[HSE12s] orthorhombic titanium monosilicide(010) (space group Cmcm, orthorhombic), 9.3 Å film: density of states within about 0.2 eV of the Fermi level = 0.549 states/eV per atom
[MS-PBEl] trigonal KPtO6I(11-20) (space group P312, trigonal), 7.8 Å film (remark: doubtful: it includes the strain energy of another functional's geometry): surface energy = 0.95 J/m²